{"compound": "indium zinc oxide (amorphous, 5 In per 1 Zn)", "system": "O atom (bonded to 4 In; 3.71 Å from the defect) at interstitial H (charge -1; as H on metal; nearest metals In at 1.8 Å, In at 2.3 Å, In at 2.4 Å, In at 3.6 Å and In at 3.7 Å)", "method": "LAK on r2SCAN geometries", "remark": "such values missed their lab check; a learned potential made the glass; usually not the lowest form at this charge; includes a lasting rearrangement of the glass", "NQCC C_Q for ¹⁷O [MHz]": 2.38}
{"compound": "amorphous In-Ga-Zn oxide (In:Ga:Zn = 2:3:1)", "system": "O atom (bonded to 1 In and 2 Ga; 3.38 Å from the defect) at interstitial H (charge +1; as a hydroxyl; nearest metals Ga at 2.3 Å, Ga at 2.6 Å, In at 2.6 Å, In at 3.0 Å and Ga at 3.0 Å)", "method": "HSE06 on r2SCAN geometries", "remark": "such values missed their lab check; a learned potential made the glass", "NQCC C_Q for ¹⁷O [MHz]": 5.62}
{"compound": "gallium zinc oxide (amorphous, 1 Ga per 5 Zn)", "system": "O atom (bonded to 4 Zn; 3.32 Å from the defect) at interstitial H (charge -1; as a hydroxyl; nearest metals Zn at 2.3 Å, Zn at 2.3 Å, Zn at 2.4 Å, Zn at 2.6 Å and Zn at 2.9 Å)", "method": "LAK on r2SCAN geometries", "remark": "such values missed their lab check; a learned potential made the glass; it may ionize in a larger cell; metals trap two of the electrons, and in HSE06 such forms are almost never as stable as charge +1; includes a lasting rearrangement of the glass", "NQCC C_Q for ¹⁷O [MHz]": 1.70}
{"compound": "amorphous mixed oxide of indium, gallium and zinc in the atomic proportions 2:1:2", "system": "O atom (bonded to 1 In, 1 Ga and 2 Zn at 1.90 to 2.46 Å), no defects, quench #7", "method": "HSE06 on r2SCAN geometries", "remark": "such values missed their lab check; a learned potential made the glass", "NQCC C_Q for ¹⁷O [MHz]": 4.75}